Calculated properties

r²SCAN ΔSCF gives an O atom (neighbours Zn at 1.95 Å (which has 4 O), In at 2.18 Å (5 O), In at 2.20 Å (4 O), In at 2.20 Å (5 O); 2.47 Å from the defect) at interstitial H (charge -1; as H on metal; nearest metals In at 1.9 Å, In at 2.0 Å, Zn at 2.5 Å, In at 3.0 Å and In at 3.6 Å) in amorphous oxide with a metal composition of In:Ga:Zn = 10:1:1 (remark: not checked against measurements; a learned potential made the glass; usually not the lowest form at this charge; without the cell's charged background, about 0.2 eV higher per unit of positive charge) a core-electron binding energy shift ΔCEBE of O 1s from the O mean in the defect-free film of -0.24 eV. RPBE gives an O vacancy near the interface of monoclinic HfO₂(001) on amorphous SiO₂ (0.8 Å into the monoclinic HfO2 from interface 2, total charge 0, reaction: among the atoms of the O vacancy + H2, a step that forms Hf-H) (remark: one path at one site in one model; not checked against measurements) a FS energy referenced to the separated reactants, neutral site and gas-phase H₂ of -1.36 eV. r2SCAN predicts that the Al-Sc compound Al₃Sc in No. 221 (L1₂, (001) plane, [100] shear direction, other stresses zero) has a lowest phonon frequency at 17.5% shear strain (small-supercell wavevectors, translational modes excluded, negative if imaginary) of 2.14 THz and a lowest phonon frequency at 21% shear strain (small-supercell wavevectors, translational modes excluded, negative if imaginary) of 1.32 THz. r2SCAN predicts that an O atom (bonded to 2 In and 1 Ga; to 2 In and 2 Ga without the defect; 3.37 Å from the defect) at interstitial H (charge -1; as a hydroxyl; nearest metals Ga at 2.4 Å, In at 2.8 Å, In at 3.0 Å, In at 3.2 Å and Ga at 3.2 Å) in amorphous oxide with a metal composition of In:Ga:Zn = 3:2:1 (remark: such values missed their lab check; a learned potential made the glass; it may ionize in a larger cell; metals trap two of the electrons, and in HSE06 such forms are almost never as stable as charge +1; includes a lasting rearrangement of the glass) has a nuclear quadrupole coupling constant C_Q of ¹⁷O of -4.92 MHz and an asymmetry ηQ of the quadrupole coupling tensor of 0.73. binary-encounter-Bethe (BEB) theory on G0W0 levels//ωB97X-D3(BJ) gives gaseous SbH2(SH) (name: dihydrido(sulfanyl)antimony) (remark: this method missed its lab check) a maximum total electron ionization cross section σ_max of 10.3 Å². HSE06 gives a C atom occupying an Al lattice site neighboring a Hf atom occupying an Al lattice site (C_{Al}–Hf_{Al}) in sapphire (Al₂O₃) (charge +1, spin 1/2, about C3 symmetry, nucleus: O with 1 C at 1.39 Å and 3 Al at 1.96 to 2.21 Å, 1.39 Å from the atom with the most spin, mean of 3 alike) (remark: this charge is never the stable one) an oxygen-17 hyperfine interaction tensor eigenvalue closest to zero of -22.1 MHz, an intermediate-magnitude principal value of the ¹⁷O hyperfine tensor of -24.5 MHz, an oxygen-17 hyperfine interaction tensor eigenvalue farthest from zero of -61.3 MHz and a core correction A1c to the ¹⁷O Fermi-contact hyperfine coupling of 7.18 MHz. r2SCAN gives La on Hf's site next to Mg on Hf's site in HfZrO4 in Pc (polar orthorhombic phase, Hf and Zr in alternate (001) planes, charge -1) an O Bader charge averaged over 2 atoms located 3.8 Å from the center of the defect of -1.38 e, a net atomic charge from Bader analysis for one O atom 4.0 Å from the center of the defect of -1.33 e and a net atomic charge from Bader analysis for one O atom 4.2 Å from the center of the defect of -1.33 e. RPBE on r²SCAN geometries gives a Hf atom occupying an Al lattice site (Hf_{Al}) in Ru-Al compound Ru₂Al₃ in No. 139 (lowest-energy inequivalent site, rich limits bounded by the elemental phases or spontaneous vacancy formation, competing compounds not considered) (remark: not checked against measurements) a heat of solution of bulk hafnium at the Ru-rich limit of -1.43 eV and a heat of solution of bulk hafnium at the Al-rich limit of -0.31 eV. harmonic transition-state theory on optB88-vdW//rev-vdW-DF2 gives the reaction N2O* → N2* + O* on Mo(110) precovered with 8.9 Cl per nm² (1.12 nm² cell) (remark: the same calculation in rev-vdW-DF2 missed its lab check on clean surfaces' barriers; the barrier may be far too high, as the path may not begin at the reactant's lowest pose; the layer rearranges into a higher form than its reference, and a lower one may exist) a log₁₀ of the reaction probability per gas-surface collision at 300 °C, without blocking by the layer of -0.1. HISS predicts that a V_O–2H complex near the a-Al₂O₃/β-Ga₂O₃(-201) interface (site 3.3 Å deep in the β-Ga₂O₃ layer from interface 1) (remark: one site in one model; not checked against measurements) has an energy required to remove 2 H as free atoms, with the charge staying at +1 of 3.64 eV, an energy required to remove 2 H as free atoms, with the charge staying at 0 of 4.10 eV and a binding energy (positive if bound) relative to 2 free H atoms (Fermi level at the CBM of β-Ga2O3) of 4.10 eV. r2SCAN predicts that an In atom (with a share of the trapped electrons; neighbours O at 2.06, 2.09 and 2.15 Å; nearest metal In at 2.92 Å; 1.46 Å from the defect) at an O vacancy (charge 0; the missing O was bonded to 3 In and 1 Ga; nearest metals In at 1.5 Å, Ga at 1.8 Å, In at 2.3 Å, In at 2.4 Å and Zn at 3.0 Å) in amorphous oxide with a metal composition of In:Ga:Zn = 3:1:2 (remark: such values missed their lab check, which had only other elements; a learned potential made the glass; it may ionize in a larger cell) has a ¹¹⁵In NQCC (C_Q) of 224 MHz and an asymmetry ηQ of the quadrupole coupling tensor of 0.41. DD-PBE0 on HSE06 geometries predicts that an As atom occupying a N lattice site neighboring a Mn atom occupying a Ga lattice site (As_{N}–Mn_{Ga}) in gallium nitride GaN (charge +2, spin 1, about C3v symmetry, nucleus: Ga with 4 N at 1.93 to 1.95 Å, 5.82 Å from the atom with the most spin, mean of 6 alike) (remark: the isotropic part lacks core polarization) has a Fermi contact term for ⁶⁹Ga of 1.85 MHz and a ⁶⁹Ga anisotropic hyperfine parameter b (A∥ = a + 2b) of 0.12 MHz. r²SCAN+rVV10//rev-vdW-DF2 gives the reaction Cu(dmap)2(a) → Cu(CH₃N(CH₃)CH₂CH(CH₂)O)(dmap)(a) + H(a) on Al-terminated θ-CuAl₂(001) predosed with 2.7 C₂H₅ per nm² (1.83 nm² cell, dmap: 1-dimethylamino-2-propoxide) (remark: the same calculation in rev-vdW-DF2 missed its lab check on clean surfaces' barriers; the surface itself rearranges; an adsorbed state may be short-lived) a barrier height from the adsorbed reactant to the transition state of 1.58 eV. HSE06 gives a Cl atom occupying a Se lattice site neighboring a Se-site vacancy (Cl_{Se}–V_{Se}) in 2H-WSe₂ (2H structure, cell fixed at measured values, net charge +1, local symmetry C_3v) an average Cl–W bond length over 3 bonds to the defect Cl of 2.409 Å. optB88-vdW//rev-vdW-DF2 gives the dissociation of BHN(C(CH₃)(NCH₃))(CH₃)* into Me-amd* and BH* on Ru(10-11) (Me-amd: N,N'-dimethylacetamidinate) (remark: not checked against measurements) a reaction energy with each species adsorbed separately of -0.11 eV. RPBE//rev-vdW-DF2 gives the reaction RuF* → Ru* + F* on Ru/Si-terminated CsCl-type RuSi(110) precovered with 4.1 F per nm² (supercell area of 0.97 nm²) (remark: this method puts whole depositions too far uphill; the surface itself rearranges) a reaction energy with each species adsorbed separately of 0.28 eV. r2SCAN gives a Ga atom (bonded to 4 O; to 5 O without the defect; 3.67 Å from the defect) at an O vacancy (charge +2; the missing O was bonded to 3 Ga and 1 Zn; nearest metals Zn at 2.3 Å, Ga at 2.4 Å, Ga at 2.5 Å, Ga at 2.6 Å and Ga at 3.2 Å) in amorphous Ga-Zn oxide (Ga:Zn = 5:1) (remark: not checked against measurements; a learned potential made the glass; includes a lasting rearrangement of the glass; without the cell's charged background, about 0.2 eV higher per unit of positive charge; with the core hole its sign may differ) an initial-state Ga 1s core-level binding energy shift relative to the Ga average in the defect-free film of 0.17 eV and a Ga 1s binding energy shift in the initial-state approximation, relative to the same atom without the defect of -0.10 eV. HSE06 ΔSCF on r²SCAN+rVV10 geometries gives an F atom (in ClF; bonded to Cl) of reacted ClF3 (split into ClF2 (on In and O) and F (on In)) on bare bixbyite In2O3(111) (coverage 0.56 per nm²) (remark: its lab check passed, but had no case like this; other products may be lower; less sure, as electrons probably drifted into a level that the hole pulls down) a F 1s core-level binding energy (CLBE, from the surface's pre-adsorption vacuum level, aligned to one measured peak) of 690.67 eV. transition-state theory on HSE06-D3(BJ)//r²SCAN+rVV10 predicts that the reaction SiH3* → SiH2* + H* (decomposition of an adsorbed fragment; the group's H moves to a surface Si atom that is three or more bonds from its site) at the two atoms of one dimer (Si-SiH3 and Si-H) on otherwise uncovered Si(001)-2×1 surface, one Ge atom buried just below the reacting site (2.36 nm² supercell) (remark: r2SCAN+rVV10 missed its lab check on barriers; a bare dimer is flat rather than buckled in some state; a spin crossing wasn't calculated; a structure isn't fully relaxed) has a base-10 logarithm of the barrier-crossing rate constant in s⁻¹ at 400 °C of 5.4, a base-10 logarithm of the barrier-crossing rate constant in s⁻¹ at 600 °C of 7.1, a base-10 logarithm of the barrier-crossing rate constant in s⁻¹ at 800 °C of 8.1 and a base-10 logarithm of the barrier-crossing rate constant in s⁻¹ at 1000 °C of 8.8. HISS predicts that a Si dangling bond back-bonded to three Si atoms near the HfSiO₄/Si(001) interface (0.5 Å into the Si from interface 2, the lower (001) face of Si against HfSiO4, total charge 0, reaction: Si-H + H′2 → Si-H′ + HH′) (remark: one path at one site in one model; the same calculation in HSE06 missed its lab check) has a ΔEIS relative to a lone neutral passivated DB and H₂ gas of 0.20 eV, a saddle-point energy measured from the neutral passivated site and a gas-phase H₂ molecule at infinite separation of 2.83 eV and a relative energy of the final state (zero = neutral passivated site alone + H₂ gas) of 0.16 eV. rev-vdW-DF2 predicts that an ordered monolayer of the phosphonic acid C12H11O3P (R-PO(OH)2 → RPO3H* + ½ H2, R = biphenyl-4-yl) on bare Ni(111) (4.81 molecules per nm², 2 per cell) has an average number of molecule–surface bonds of 2 per molecule and an average adsorbate–substrate bond length d(O–Ni) of 1.96 Å. r²SCAN+rVV10//rev-vdW-DF2 predicts that solid Mn(C17H23)2 (C17H23 has SMILES CC(C)(C)c1c[c-](C(C)(C)C)c2ccccc12) (molecular solid crystallizing in P21/c, primitive cell containing 4 formula units) (remark: the same calculation in rev-vdW-DF2 missed its lab check on differences between like compounds) has a static energy of sublimation ΔE_sub, phonons and molecular vibrations excluded of 165.4 kJ/mol and an enthalpy of sublimation at 298 K, estimated as the static sublimation energy minus 2RT of 160.4 kJ/mol. r²SCAN+rVV10 gives a wurtzite Al₀.₆₇Sc₀.₃₃N(0001) thin-film capacitor with its top and bottom Mo(110) electrodes shorted together (8 cation planes thick, ordered alloy with zigzag chains of the rarer cation, bcc Mo strained to fit the film, abrupt single-domain model, with Ta in place of the metal of the electrode's first plane at its top interface, polarized away from the top interface, planes counted from the interface that the polarization points away from) (remark: not checked against measurements) a g(EF) for cation layer 7 of 0.012 per eV per cation and a g(EF) for cation layer 8 of 0.054 per eV per cation. r²SCAN+rVV10 on rev-vdW-DF2 geometries gives an ordered monolayer of the thiol C12H10S (R-SH → RS* + H*, R = biphenyl-4-yl, H* on a surface anion) on clean AlN(10-10) surface (molecules packed at 2.59 per nm², 2 to a cell) (remark: this kind of calculation missed its lab check; such changes were mostly too negative) a work function change upon coating (vacuum level shift, no band bending) of -0.47 eV.